Calculated properties

At the DFT (r2SCAN) level, GaCr₂Ge (P4/nmm, #129) (remark: the magnetic order is undecided) shows a maximum magnetic moment on an individual atom of 2.68 μB, a magnetization of 0.51 T and a magnitude of the spin polarization at the Fermi level of 27 %.

According to r²SCAN+U, TcTi₂Mn₃O₉ (P3c1, #158) has a maximum magnetic moment on an individual atom of 4.17 μB, a magnetization of 0.00 T and a lowest energy among non-FM spin configurations, referenced to FM of -76 meV per magnetic atom.

At the DFT (r2SCAN) level, Zr₆Si (P2₁/m, #11) shows a maximum magnetic moment on an individual atom of 0.30 μB, a magnetization of 0.00 T, a magnitude of the spin polarization at the Fermi level of 0.00 % and a lowest energy among non-FM spin configurations, referenced to FM of -9 meV per magnetic atom.

According to r²SCAN+U+rVV10, FeCoHoCl₇ (P6₃mc, #186) (remark: 4f moments left out) has a maximum magnetic moment on an individual atom of 3.57 μB, a magnetization of 0.00 T and a lowest energy among non-FM spin configurations, referenced to FM of -1 meV per magnetic atom.

At the DFT (r2SCAN) level, Nb₅Ba₅O₁₄ (P2/m, #10) (remark: the magnetic order is undecided) shows a maximum magnetic moment on an individual atom of 0.07 μB, a magnetization of 0.01 T, a magnitude of the spin polarization at the Fermi level of 2 % and a lowest energy among non-FM spin configurations, referenced to FM of 1 meV per magnetic atom.

At the DFT (r2SCAN) level, ZnFe₆ (I4/mmm, #139) shows a maximum magnetic moment on an individual atom of 2.83 μB, a magnetization of 2.20 T, a magnitude of the spin polarization at the Fermi level of 51 % and a lowest energy among non-FM spin configurations, referenced to FM of 35 meV per magnetic atom.

At the r²SCAN+U level, TiGeRuO6 (P21/c) shows a maximum magnetic moment on an individual atom of 1.14 μB, a magnetization of 0.00 T and a lowest energy among non-FM spin configurations, referenced to FM of -63 meV per magnetic atom.

According to DFT (r2SCAN), CrMgAs (P4/nmm, #129) has a maximum magnetic moment on an individual atom of 3.38 μB, a magnetization of 0.00 T, a magnitude of the spin polarization at the Fermi level of 0.00 % and a lowest energy among non-FM spin configurations, referenced to FM of -438 meV per magnetic atom.

According to DFT (r2SCAN), CuPd2F6 (P-1) has a maximum magnetic moment on an individual atom of 1.34 μB, a magnetization of 0.00 T and a lowest energy among non-FM spin configurations, referenced to FM of -89 meV per magnetic atom.

At the DFT (r2SCAN) level, AgRuV₂ (I4/mmm, #139) shows a maximum magnetic moment on an individual atom of 1.09 μB, a magnetization of 0.00 T and a magnitude of the spin polarization at the Fermi level of 0.00 %.

According to DFT (r2SCAN), Ga₃ZnCo₄ (Im-3m, #229) has a maximum magnetic moment on an individual atom of 0.92 μB, a magnetization of 0.00 T, a magnitude of the spin polarization at the Fermi level of 0.00 % and a lowest energy among non-FM spin configurations, referenced to FM of -33 meV per magnetic atom.

At the DFT (r2SCAN) level, AlNbO3 (R-3) (remark: the magnetic order is undecided) shows a maximum magnetic moment on an individual atom of 0.18 μB, a magnetization of 0.00 T and a lowest energy among non-FM spin configurations, referenced to FM of -1 meV per magnetic atom.

According to r²SCANh, VAg₂CO₂F₆ (P-1, #2) (remark: the magnetic order is undecided) has a maximum magnetic moment on an individual atom of 0.78 μB, a magnetization of 0.00 T and a lowest energy among non-FM spin configurations, referenced to FM of 0.0 meV per magnetic atom.

According to r²SCAN+U, Ba2NiPdO5 (P1) has a maximum magnetic moment on an individual atom of 0.85 μB, a magnetization of 0.00 T and a lowest energy among non-FM spin configurations, referenced to FM of -6 meV per magnetic atom.

At the r²SCAN+rVV10 level, MnSi₂Bi (P4/mmm, #123) (remark: the magnetic order is undecided) shows a maximum magnetic moment on an individual atom of 2.13 μB, a magnetization of 0.02 T, a magnitude of the spin polarization at the Fermi level of 6 % and a lowest energy among non-FM spin configurations, referenced to FM of -26 meV per magnetic atom.

At the DFT (r2SCAN) level, Mn2W2O9 (C2/c) shows a maximum magnetic moment on an individual atom of 3.14 μB, a magnetization of 0.00 T and a lowest energy among non-FM spin configurations, referenced to FM of -83 meV per magnetic atom.

At the r²SCAN+rVV10 level, Gd2PdAuSe5 (P-4m2) (remark: the magnetic order is undecided) shows a maximum magnetic moment on an individual atom of 7.01 μB, a magnetization of 0.00 T, a magnitude of the spin polarization at the Fermi level of 0.00 % and a lowest energy among non-FM spin configurations, referenced to FM of -2 meV per magnetic atom.

According to r²SCAN+rVV10, Ag2ZnCoS3 (C2) has a maximum magnetic moment on an individual atom of 2.27 μB, a magnetization of 0.00 T and a lowest energy among non-FM spin configurations, referenced to FM of -108 meV per magnetic atom.

At the r²SCAN+U level, RuFeO₄ (I4₁md, #109) shows a maximum magnetic moment on an individual atom of 3.89 μB and a magnetization of 0.00 T.

At the DFT (r2SCAN) level, Ca3(O3)(SeO3)3 (P1) shows a maximum magnetic moment on an individual atom of 0.25 μB and a magnetization of 0.00 T.

According to DFT (r2SCAN), Ti7Mn2Cu3O2 (Imma) has a maximum magnetic moment on an individual atom of 3.07 μB, a magnetization of 0.00 T, a magnitude of the spin polarization at the Fermi level of 0.00 % and a lowest energy among non-FM spin configurations, referenced to FM of -117.6 meV per magnetic atom.

According to r²SCAN+U, Li3Mg2Ni2RuO8 (Fmm2) has a maximum magnetic moment on an individual atom of 1.66 μB, a magnetization of 0.00 T and a lowest energy among non-FM spin configurations, referenced to FM of -38.9 meV per magnetic atom.

At the DFT (r2SCAN) level, Zn₆Mn₃Hf₄ (R-3m, #166) shows a maximum magnetic moment on an individual atom of 3.69 μB, a magnetization of 0.36 T, a magnitude of the spin polarization at the Fermi level of 33 % and a lowest energy among non-FM spin configurations, referenced to FM of 46.6 meV per magnetic atom.

According to r²SCAN+rVV10, TiMgTe (P4/nmm, #129) (remark: the magnetic order is undecided) has a maximum magnetic moment on an individual atom of 0.35 μB, a magnetization of 0.00 T, a magnitude of the spin polarization at the Fermi level of 0.00 % and a lowest energy among non-FM spin configurations, referenced to FM of -2 meV per magnetic atom.

According to r²SCAN+U, NbNi₃O₆ (P-1, #2) has a maximum magnetic moment on an individual atom of 1.71 μB, a magnetization of 0.06 T and a lowest energy among non-FM spin configurations, referenced to FM of -52 meV per magnetic atom.

At the r²SCAN+U level, CoLiO₂ (Pna2₁, #33) shows a maximum magnetic moment on an individual atom of 2.76 μB, a magnetization of 0.00 T and a lowest energy among non-FM spin configurations, referenced to FM of -147 meV per magnetic atom.

At the DFT (r2SCAN) level, CuBa₄N₃ (P2/m, #10) shows a maximum magnetic moment on an individual atom of 0.23 μB, a magnetization of 0.01 T, a magnitude of the spin polarization at the Fermi level of 48 % and a lowest energy among non-FM spin configurations, referenced to FM of -48 meV per magnetic atom.

According to r²SCAN+U, CuOsO3 (I4122) has a maximum magnetic moment on an individual atom of 0.87 μB, a magnetization of 0.00 T, a magnitude of the spin polarization at the Fermi level of 0.00 % and a lowest energy among non-FM spin configurations, referenced to FM of -267 meV per magnetic atom.

According to DFT (r2SCAN), PdCoSr (Pnma, #62) has a maximum magnetic moment on an individual atom of 2.00 μB, a magnetization of 0.00 T, a magnitude of the spin polarization at the Fermi level of 0.00 % and a lowest energy among non-FM spin configurations, referenced to FM of -27 meV per magnetic atom.

According to DFT (r2SCAN), Be2Ni5Mn4Al2Ge5O24 (P1) (remark: the magnetic order is undecided) has a maximum magnetic moment on an individual atom of 3.92 μB, a magnetization of 0.00 T and a lowest energy among non-FM spin configurations, referenced to FM of -47 meV per magnetic atom.

According to DFT (r2SCAN), CoBa₄S₅ (Pca2₁, #29) has a maximum magnetic moment on an individual atom of 2.23 μB, a magnetization of 0.00 T and a lowest energy among non-FM spin configurations, referenced to FM of -147 meV per magnetic atom.

At the DFT (r2SCAN) level, HgTiNa (P2₁/c, #14) (remark: the magnetic order is undecided) shows a maximum magnetic moment on an individual atom of 0.32 μB, a magnetization of 0.00 T, a magnitude of the spin polarization at the Fermi level of 0.00 % and a lowest energy among non-FM spin configurations, referenced to FM of -1 meV per magnetic atom.